Calculated properties

Formula, System, Functional, Remark, "Hill average of the bulk modulus, K_H [GPa]", Modulus of rigidity (Hill average) [GPa]
tetragonal (P42/nmc) ZrO2 with Sc on 12.5% of the cation sites and compensating vacancies on 3.12% of the O sites, "stress-free, one quasi-random Zr28Sc4O62 cell", r2SCAN+rVV10, not checked against measurements, 174, 70